Calculated properties

r²SCANh predicts that RbLaO2 [#166] has a high-frequency dielectric constant of 3.41, a min. optical phonon freq. (Γ point) of 63 cm⁻¹ and a top of the phonon spectrum at Γ with the LO–TO correction applied of 482 cm⁻¹. DFT (r2SCAN) predicts that tetradymite (Bi2Te2S) has a high-frequency dielectric constant of 17.73. DFT (r2SCAN) predicts that Hf15SiO32 [#1] has a high-frequency dielectric constant of 4.46, a min. optical phonon freq. (Γ point) of 77 cm⁻¹, a top of the phonon spectrum at Γ with the LO–TO correction applied of 826 cm⁻¹ and a mean infrared-active phonon frequency of 260 cm⁻¹. PBE0 predicts that BaY2Si3O10 [#11] has a high-frequency dielectric constant of 2.93, a min. optical phonon freq. (Γ point) of 63 cm⁻¹ and a top of the phonon spectrum at Γ with the LO–TO correction applied of 1091 cm⁻¹. DFT (r2SCAN) gives SrTaF7 [P21/m] a high-frequency dielectric constant of 2.39, a min. optical phonon freq. (Γ point) of 45 cm⁻¹ and a top of the phonon spectrum at Γ with the LO–TO correction applied of 664 cm⁻¹. DFT (r2SCAN) predicts that ZnScGaO4 [P2/m] has a high-frequency dielectric constant of 4.01, a min. optical phonon freq. (Γ point) of 106 cm⁻¹, a top of the phonon spectrum at Γ with the LO–TO correction applied of 714 cm⁻¹ and a mean infrared-active phonon frequency of 229 cm⁻¹. DFT (r2SCAN) predicts that Ti3GeO8 [#38] has a high-frequency dielectric constant of 6.07, a min. optical phonon freq. (Γ point) of 106 cm⁻¹, a top of the phonon spectrum at Γ with the LO–TO correction applied of 837 cm⁻¹ and a mean infrared-active phonon frequency of 160 cm⁻¹. HSE06, on the structure from r²SCAN+U gives Mn2Ti3O8 [#12] a high-frequency dielectric constant of 4.71. HSEsol gives ZnBeTe2 [#122] a high-frequency dielectric constant of 7.22, a min. optical phonon freq. (Γ point) of 70 cm⁻¹ and a top of the phonon spectrum at Γ with the LO–TO correction applied of 487 cm⁻¹. HSEsol predicts that Cd2ZnSe3 [#44] has a high-frequency dielectric constant of 6.22, a min. optical phonon freq. (Γ point) of 46 cm⁻¹ and a top of the phonon spectrum at Γ with the LO–TO correction applied of 236 cm⁻¹. DFT (r2SCAN) gives CsGaS3 [#14] a high-frequency dielectric constant of 3.70, a min. optical phonon freq. (Γ point) of 23 cm⁻¹, a top of the phonon spectrum at Γ with the LO–TO correction applied of 491 cm⁻¹ and a mean infrared-active phonon frequency of 43 cm⁻¹. DFT (r2SCAN) predicts that Sr2PbO4 [#55] has a high-frequency dielectric constant of 4.25, a min. optical phonon freq. (Γ point) of 69 cm⁻¹, a top of the phonon spectrum at Γ with the LO–TO correction applied of 557 cm⁻¹, a wavenumber of the lowest infrared-active vibration of 83 cm⁻¹ and a birefringence in the static limit of 0.737. In the lab, Mg2Si (Fm-3m) shows an electronic permittivity of 13.3. DFT (r2SCAN) predicts that Mg2Si [#225] has a high-frequency dielectric constant of 12.72, a min. optical phonon freq. (Γ point) of 266 cm⁻¹ and a top of the phonon spectrum at Γ with the LO–TO correction applied of 355 cm⁻¹. DFT (r2SCAN) gives scheelite-type DyNbO4 a high-frequency dielectric constant of 4.45, a min. optical phonon freq. (Γ point) of 106 cm⁻¹, a top of the phonon spectrum at Γ with the LO–TO correction applied of 830 cm⁻¹ and a mean infrared-active phonon frequency of 178 cm⁻¹. B3LYP gives Y2ScN3 [#164] a high-frequency dielectric constant of 7.99, a min. optical phonon freq. (Γ point) of 123 cm⁻¹ and a top of the phonon spectrum at Γ with the LO–TO correction applied of 609 cm⁻¹. PBE0 predicts that BaCa2Y6O12 [#174] has a high-frequency dielectric constant of 3.71, a min. optical phonon freq. (Γ point) of 41 cm⁻¹ and a top of the phonon spectrum at Γ with the LO–TO correction applied of 637 cm⁻¹.